First-principles data

crystal	symmetry	case	functional	average displacement of first-nearest-neighbor atoms away from the defect site [angstrom]	largest host-atom relaxation distance [angstrom]
UFe2B6	Immm	neutral Fe vacancy, 27-atom cell	DFT (PBEsol)	-0.033	0.113